DFT results

- Hf3ZrO8 (I-42m): r2SCAN meta-GGA (remark: signs depend on the cell's orientation) lattice-mediated part of the Pockels coefficient r41 -0.26 pm/V, lattice-mediated part of the Pockels coefficient r63 -0.25 pm/V